Calculated properties

compound, space group, system, theory, remark, result
Sn2In3Au3(110) slab, #25, 7.1 Å thick film, DFT (PBEsol), -, DOS within ~0.2 eV of E_F 0.491 states/eV per atom
Nb2WTiO8, Cmmm, "(100) surface, 10.2 Å film", HSE06 hybrid DFT, -, DOS within ~0.2 eV of E_F 0.238 states/eV per atom
SnPd2(10-10) slab, #189, 6.4 Å thick film, DFT (PBEsol), -, DOS within ~0.2 eV of E_F 0.314 states/eV per atom
Sn4AgCo2(10-11) slab, #166, 10.7 Å thick film, BEEF-vdW, -, DOS within ~0.2 eV of E_F 0.773 states/eV per atom
RuTi3(110) slab, #225, 8.8 Å thick film, r2SCAN meta-GGA, -, DOS within ~0.2 eV of E_F 0.781 states/eV per atom; spin polarization P close to the Fermi level 15.02 %; maximum local spin moment 1.297 μB
Sr3Cu2Ga7, C2/m, "(100) surface, 4.6 Å film", r2SCAN meta-GGA, doubtful, DOS within ~0.2 eV of E_F 0.514 states/eV per atom
SnAu2In2(010) slab, #11, 9.4 Å thick film, HISS+SOC, doubtful, DOS within ~0.2 eV of E_F 0.427 states/eV per atom
FeLaBaO4(100) slab, #107, 9.4 Å thick film, DFT (PBEsol), -, DOS within ~0.2 eV of E_F 0.308 states/eV per atom; spin polarization P close to the Fermi level -60.12 %; maximum local spin moment 3.486 μB